crystal, space group, method, shear modulus G [GPa], Young's modulus [GPa]
monoclinic NaO6ScTi2, C2/c, DFT (r2SCAN), 34, 91
NbO(PO4), Cc, DFT (r2SCAN), 47, 113
monoclinic As2SeTe2, P2_1/c, r²SCAN+rVV10, 11, 27
Li3B2C6, P6/mmm, DFT (r2SCAN), 145, 338